Calculated properties

Calculations on Mg2Ni3Si Laves phase (-2% uniaxial strain along [0001]) with PBEsol+DMFT yield a largest paramagnetic-state d-shell local moment at long times of 0.041 μ_B, a largest instantaneous d-shell magnetic moment of 0.921 μ_B and a mass enhancement m*/m of 1.201.
With PBEsol+DMFT, we obtain for NiNa2Mn2O6 [R3, #146] a largest paramagnetic-state d-shell local moment at long times of 2.950 μ_B and a largest instantaneous d-shell magnetic moment of 3.127 μ_B.
Calculations on Co7Ag [P-6m2, #187] with PBEsol+DMFT yield a largest paramagnetic-state d-shell local moment at long times of 1.015 μ_B, a largest instantaneous d-shell magnetic moment of 1.677 μ_B and a mass enhancement m*/m of 2.845.
Calculations on C11b Cr2Al [I4/mmm, #139] (-2% uniaxial strain along [100]) with PBEsol+DMFT yield a largest paramagnetic-state d-shell local moment at long times of 0.260 μ_B, a largest instantaneous d-shell magnetic moment of 1.941 μ_B and a mass enhancement m*/m of 1.321.